{"compound": "amorphous SiO₂ (low density)", "system": "one N2 molecule, static, min.-energy site, 1 cell, d(center–nearest atom) = 3.29 Å in pristine glass, min. contact d(N···O) = 3.29 Å", "method": "r2SCAN+rVV10", "remark": "the glass is a bond-switching model", "harmonic wavenumber of the guest with the glass held still (highest mode) [cm-1]": 2500, "harmonic wavenumber of the guest with the glass held still (2nd highest mode) [cm-1]": 90, "harmonic wavenumber of the guest with the glass held still (3rd highest mode) [cm-1]": 70, "harmonic wavenumber of the guest with the glass held still (4th highest mode) [cm-1]": 70, "harmonic wavenumber of the guest with the glass held still (5th highest mode) [cm-1]": 50}
{"compound": "hydrogenated amorphous carbon (a-C:H) with 36% H (modelled as C96H54)", "system": "one CH4 molecule, at one cell's lowest site, centred 2.8 Å from the nearest atom of the undisturbed glass, closest contact H to H 2.33 Å, at rest", "method": "r2SCAN+rVV10", "remark": "the glass is a bond-switching model", "harmonic wavenumber of the guest with the glass held still (13th highest mode) [cm-1]": 110, "harmonic wavenumber of the guest with the glass held still (14th highest mode) [cm-1]": 90}
{"compound": "Si₂₇C₁₈O₄₅H₅₄ model of organosilicate glass (SiCOH) with a methyl-to-silicon ratio of 2:3", "system": "one HF molecule, static, min.-energy site, 1 cell, d(center–nearest atom) = 2.37 Å in pristine glass, min. contact d(H···O) = 1.61 Å", "method": "r2SCAN+rVV10", "remark": "the glass is a bond-switching model", "harmonic wavenumber of the guest with the glass held still (highest mode) [cm-1]": 3360, "harmonic wavenumber of the guest with the glass held still (2nd highest mode) [cm-1]": 870, "harmonic wavenumber of the guest with the glass held still (3rd highest mode) [cm-1]": 720, "harmonic wavenumber of the guest with the glass held still (4th highest mode) [cm-1]": 200, "harmonic wavenumber of the guest with the glass held still (5th highest mode) [cm-1]": 100, "harmonic wavenumber of the guest with the glass held still (6th highest mode) [cm-1]": 40}
{"compound": "Si₄₂C₁₀O₆₄ model of amorphous silicon oxycarbide containing 9 at.% carbon and no hydrogen", "system": "one Cl2 molecule, static, min.-energy site, 1 cell, d(center–nearest atom) = 3.28 Å in pristine glass, min. contact d(Cl···O) = 2.73 Å", "method": "r2SCAN+rVV10", "remark": "the glass is a bond-switching model; for the intact gas, which may also react with the glass", "harmonic wavenumber of the guest with the glass held still (highest mode) [cm-1]": 540, "harmonic wavenumber of the guest with the glass held still (2nd highest mode) [cm-1]": 110, "harmonic wavenumber of the guest with the glass held still (3rd highest mode) [cm-1]": 110, "harmonic wavenumber of the guest with the glass held still (4th highest mode) [cm-1]": 80, "harmonic wavenumber of the guest with the glass held still (5th highest mode) [cm-1]": 60, "harmonic wavenumber of the guest with the glass held still (6th highest mode) [cm-1]": 40}
{"compound": "amorphous SiOCN with 11 at.% H (Si₄₀O₄₀N₁₈C₁₀H₁₄ model)", "system": "one triplet O2 molecule, at one cell's bottleneck, in a ring of 8 Si, 1 C, 2 N and 5 O atoms, centred 2.12 Å from the nearest atom of the undisturbed glass, closest contact O to H 2.27 Å, at the transition state", "method": "r2SCAN+rVV10", "remark": "the glass is a bond-switching model; the search can miss sites where the gas takes an electron or reacts", "harmonic wavenumber of the guest with the glass held still (highest mode) [cm-1]": 1630, "harmonic wavenumber of the guest with the glass held still (2nd highest mode) [cm-1]": 190, "harmonic wavenumber of the guest with the glass held still (3rd highest mode) [cm-1]": 180, "harmonic wavenumber of the guest with the glass held still (4th highest mode) [cm-1]": 150, "harmonic wavenumber of the guest with the glass held still (5th highest mode) [cm-1]": 140}
{"compound": "organosilicate glass (SiCOH) with 25% of the bridging O atoms replaced by CH₂ (Si₃₂C₁₆O₄₈H₃₂ supercell)", "system": "one CO2 molecule, static, min.-energy site, 1 cell, d(center–nearest atom) = 2.76 Å in pristine glass, min. contact d(O···H) = 2.62 Å", "method": "r2SCAN+rVV10", "remark": "the glass is a bond-switching model", "harmonic wavenumber of the guest with the glass held still (7th highest mode) [cm-1]": 80, "harmonic wavenumber of the guest with the glass held still (8th highest mode) [cm-1]": 60, "harmonic wavenumber of the guest with the glass held still (9th highest mode) [cm-1]": 40}
{"compound": "amorphous SiO₂ with one OH group per six Si atoms (Si₃₆O₇₅H₆ model)", "system": "one Xe atom, at the saddle point, passing through a ring of 10 Si and 10 O at one cell's bottleneck, centered 1.85 Å from the nearest atom of the glass before gas insertion, closest approach Xe to H 2.86 Å", "method": "r2SCAN+rVV10", "remark": "the glass is a bond-switching model", "harmonic wavenumber of the guest with the glass held still (highest mode) [cm-1]": 150, "harmonic wavenumber of the guest with the glass held still (2nd highest mode) [cm-1]": 80}
{"compound": "phosphosilicate glass (P/Si molar ratio 0.125, simulated as Si₃₂P₄O₇₄)", "system": "one Kr atom, single-cell bottleneck, center-to-nearest-atom distance 2.84 Å in the pristine glass, closest approach 3.00 Å between Kr and O, evaluated at the transition state", "method": "r2SCAN+rVV10", "remark": "the glass is a bond-switching model; bonds of the glass change; the gas only turns or shifts at the saddle; counted from a lower form of the glass", "harmonic wavenumber of the guest with the glass held still (highest mode) [cm-1]": 120, "harmonic wavenumber of the guest with the glass held still (2nd highest mode) [cm-1]": 100}
{"compound": "vitreous Si₄O₅N₂", "system": "one Xe atom, static, min.-energy site, 1 cell, d(center–nearest atom) = 3.17 Å in pristine glass, min. contact d(Xe···O) = 3.25 Å", "method": "r2SCAN+rVV10", "remark": "a learned potential made the glass", "harmonic wavenumber of the guest with the glass held still (highest mode) [cm-1]": 70, "harmonic wavenumber of the guest with the glass held still (2nd highest mode) [cm-1]": 60, "harmonic wavenumber of the guest with the glass held still (3rd highest mode) [cm-1]": 50}
{"compound": "OSG (SiCOH) with one methyl group per Si atom (modeled as Si₂₂C₂₂O₃₃H₆₆)", "system": "one Ar atom, single-cell bottleneck, center-to-nearest-atom distance 1.66 Å in the pristine glass, closest approach 2.53 Å between Ar and H, evaluated at the transition state", "method": "r2SCAN+rVV10", "remark": "the glass is a bond-switching model; the gas only turns or shifts at the saddle; one of the path's saddles is unconfirmed, so the barrier may be too low", "harmonic wavenumber of the guest with the glass held still (highest mode) [cm-1]": 140, "harmonic wavenumber of the guest with the glass held still (2nd highest mode) [cm-1]": 90}
{"compound": "sp²-bonded amorphous phase of BN", "system": "one N2 molecule, at one cell's bottleneck, in a ring of 9 B and 9 N atoms, centred 2.13 Å from the nearest atom of the undisturbed glass, closest contact N to N 2.48 Å, at the transition state", "method": "r2SCAN+rVV10", "remark": "the glass is a bond-switching model; for the intact gas, which may also react with the glass", "harmonic wavenumber of the guest with the glass held still (highest mode) [cm-1]": 2490, "harmonic wavenumber of the guest with the glass held still (2nd highest mode) [cm-1]": 320, "harmonic wavenumber of the guest with the glass held still (3rd highest mode) [cm-1]": 250, "harmonic wavenumber of the guest with the glass held still (4th highest mode) [cm-1]": 160, "harmonic wavenumber of the guest with the glass held still (5th highest mode) [cm-1]": 120}
{"compound": "hydrogenated amorphous silicon carbon nitride (SiCN:H) with 21 at.% H (model composition Si₄₆N₃₂C₂₆H₂₈)", "system": "one Ne atom, static, min.-energy site, 1 cell, d(center–nearest atom) = 2.35 Å in pristine glass, min. contact d(Ne···H) = 2.38 Å", "method": "r2SCAN+rVV10", "remark": "the glass is a bond-switching model", "harmonic wavenumber of the guest with the glass held still (highest mode) [cm-1]": 120, "harmonic wavenumber of the guest with the glass held still (2nd highest mode) [cm-1]": 50, "harmonic wavenumber of the guest with the glass held still (3rd highest mode) [cm-1]": 50}
{"compound": "Si₃₀C₁₀O₅₅H₃₀ supercell representing OSG (SiCOH) with 1 terminal methyl per 3 Si", "system": "one NH3 molecule, static, min.-energy site, 1 cell, d(center–nearest atom) = 2.63 Å in pristine glass, min. contact d(H···O) = 2.51 Å", "method": "r2SCAN+rVV10", "remark": "the glass is a bond-switching model", "harmonic wavenumber of the guest with the glass held still (highest mode) [cm-1]": 3550, "harmonic wavenumber of the guest with the glass held still (2nd highest mode) [cm-1]": 3550, "harmonic wavenumber of the guest with the glass held still (3rd highest mode) [cm-1]": 3430, "harmonic wavenumber of the guest with the glass held still (4th highest mode) [cm-1]": 1650, "harmonic wavenumber of the guest with the glass held still (5th highest mode) [cm-1]": 1640, "harmonic wavenumber of the guest with the glass held still (6th highest mode) [cm-1]": 1060}